crystal & space group & case & functional & remark & substitution energy [eV] \\
\hline
Nb3Mo3SnGe & R3 & In(Sn), substituted fraction x = 1/4 & DFT (r2SCAN) & - & 0.57 \\
Ta2AgCuAl2 & Pm & W(Ta) (next to 2 Ag, 7 Al, 3 Cu and 4 Ta), substituted fraction x = 1/12 & MACE-MPA-0 (machine-learned potential) & - & 0.61 \\
CoPdGe2Si2 & R3m & In(Si) (4-fold site), substituted fraction x = 1/8 & r2SCAN+SOC & doubtful: it includes the strain energy of another functional's geometry & 0.12 \\
TaCo2Al & Fm-3m & Zn substituting for Co, 1 in 16 & DFT (LDA) & doubtful: it includes the strain energy of another functional's geometry & 1.27 \\
orthorhombic perovskite ScAlO3 & - & Ta(Al), substituted fraction x = 1/8 & DFT (PBEsol) & - & 4.14 \\
Na2InRhO4 & P2/m & Pb(Na) (site 1 of 2), substituted fraction x = 1/8 & DFT (PBEsol) & - & 3.05 \\
Y2ScIn3Se6 & C2/m & Cd(In) (site 2 of 2), substituted fraction x = 1/12 & hybrid DFT (HSE06) & doubtful: it includes the strain energy of another functional's geometry & 0.77 \\
Ta4WTiC6 & P3m1 & Hf(Ta) (site 2 of 4), substituted fraction x = 1/16 & DFT (r2SCAN) & doubtful & -0.75 \\
Ca2Pd3AuAl4 & P-4m2 & Zr(Ca), substituted fraction x = 1/8 & DFT (r2SCAN) & - & 0.67 \\
V7Al & R-3m & Tl(Al), substituted fraction x = 1/4 & r2SCAN+SOC & - & 1.51 \\
Y2C3N6 & C2/m & Sn(Y), substituted fraction x = 1/6 & DFT (PBEsol) & - & 6.39 \\
In4GaAlAs6 & C222 & Cd substituting for In (site 1 of 2), 1 in 8 & DFT (LDA) & doubtful: it includes the strain energy of another functional's geometry & 0.86 \\
Zn2PN3 & Cmc21 & Co(P), substituted fraction x = 1/6 & hybrid DFT (HSE06) & - & 5.53 \\
V2GaC MAX phase & - & Mg(V), substituted fraction x = 1/16 & BEEF-vdW & doubtful: it includes the strain energy of another functional's geometry & 1.76 \\
V3MnGa2C2 & P3m1 & Ni(Mn), substituted fraction x = 1/4 & DFT (PBEsol) & - & 0.64 \\
YFe2GeP & I4mm & As(P), substituted fraction x = 1/5 & DFT (PBEsol) & - & 1.10 \\
LaGa3 & P63/mmc & Si(Ga), substituted fraction x = 1/18 & hybrid DFT (HSE06) & - & 0.26 \\
CuBC4N4 & P-43m & Sb(Cu), substituted fraction x = 1/4 & r2SCAN+rVV10 & - & 3.15 \\
Ni5GaBi & P4/mmm & Ge substituting for Bi, 1 in 4 & DFT (r2SCAN) & - & -0.53 \\
Cu2CdGeTe4 & I-42m & Rh substituting for Cd, 1 in 4 & PET-OMat-S (machine-learned potential) & - & 0.92 \\
WAl5 & P6322 & Hg(Al) (site 1 of 3), substituted fraction x = 1/30 & rVV10 & doubtful: it includes the strain energy of another functional's geometry & 2.09 \\
Sc4Ir7Ge6 & Im-3m & Ga(Ge), substituted fraction x = 1/12 & r2SCAN+SOC & - & 0.12 \\
zinc-blende MgSe & - & Ni(Mg), substituted fraction x = 1/27 & PET-OMat-S+D3(BJ) (machine-learned potential) & - & 3.12 \\
Pt2In3 & P-3m1 & Zn(In) (11-fold site), substituted fraction x = 1/18 & DFT (PBEsol) & - & 0.23 \\